First-principles data

Within hybrid DFT (HSE06), orthorhombic IrRu5 [Amm2, #38] (remark: doubtful: it includes the strain energy of another functional's geometry) is found to have an enthalpy of formation of -0.03 eV atom⁻¹.

Within PBEsol+SOC, orthorhombic CoCuRhTi [Pmmm, #47] is found to have a net spin moment of 0.15 Bohr magnetons per atom.